RbScZnBrCl5 in P1 was studied in B1WC (remark: doubtful: it includes the strain energy of another functional's geometry), where its energy relative to the composition-weighted average of RbScZnBr6 and RbScZnCl6 in their P312 forms equals 0.096 meV atom⁻¹.